InGaZnO₄ [P2/m, monoclinic], substitutional tungsten on the gallium site, Ga and Zn ordered in rows, charge +2, spin 1/2, about Cs symmetry, nucleus: W with 5 O at 1.84 to 2.11 Å, part of the defect and with the most spin
functional: DD-PBE0 on HSE06 geometries
remark: transition-metal guests' couplings missed their lab check; sensitive to the k-mesh; much of the isotropic part may be the PAW potential's error; the PAW potential made test molecules' isotropic parts too large; the orbital term is left out, and may be large; the isotropic part lacks core polarization
A_iso(¹⁸³W): -170 MHz